PbHgSTe (P3m1, #156) by PBE → E_form -0.15 eV per atom
Ni2GaAl (P4/mmm, #123) by PBE → lattice constant a 4.092 Å, lattice constant c 2.929 Å, theoretical density 7.247 g cm⁻³, mean nearest-neighbour (NN) spacing 2.516 Å, average distance d_avg from Ga to the 8 nearest atoms 2.516 Å
CoNiCu2Al4 (P4/mmm, #123), SL with (m, n) = (2, 2) by PBEsol → magnetic moment 0.06 Bohr magnetons per atom
TaNbS2Te2 (P3m1, #156) by r2SCAN+D3(BJ) → E_form -0.84 eV per atom
CdBr2, nanosheet, parallel-stacked bilayer with Br directly above non-interfacial Br by r2SCAN+D3(BJ) → EA 3.83 eV
Ge2SnSiO8 (P1, #1), SL with (m, n) = (2, 2) by PBE → me* 0.56 m_e
NbWSe2S2 (P-6m2), 4 + 4 superlattice by PW91 → average DOS within approximately ±0.4 eV of the Fermi level 0.386 states/eV per atom
Mo2W2S4Se3Te (Pm, #6), SL with (m, n) = (2, 2) by r2SCAN+D3(BJ) → E_form -0.77 eV per atom
PbCl2, sheet, two layers, parallel, Cl over Pb by LDA → EA 4.36 eV
ZrTe2, sheet, two layers, parallel, Te over Te by PBE+D3(BJ) → lattice constant a 3.885 Å, mean nearest-neighbour (NN) spacing 2.893 Å, thickness excluding van der Waals radii 11.04 Å, center-to-center interlayer distance 7.380 Å
Pd2GeSi (Pmn21, #31) by PBEsol (remark: doubtful: it includes the strain energy of another functional's geometry) → E_form -0.51 eV per atom
In3GaAl2Sb6 (P-4m2, #115) by MACE-MPA-0 (machine-learned potential) → V/N 32.8 Å^3/atom
ScSbSe2Te, nanosheet, bilayer, parallel stacking, Te above subsurface Se by LDA (remark: doubtful: the gap is so narrow that the bands may be crossed or inverted) → calculated minimum vertical band gap 0.021 eV
Ti2TaNbCu4 (P4/mmm, #123) by PBEsol → E_form 0.08 eV per atom
Mg2CdZnS4 (C2/m, #12) by PBE (remark: doubtful: it includes the strain energy of another functional's geometry) → E_form -0.95 eV per atom
BiSbSeTe2, nanosheet, 2L, parallel orientation, Te eclipsing Te by HSE06 → calculated electronic band gap 0.90 eV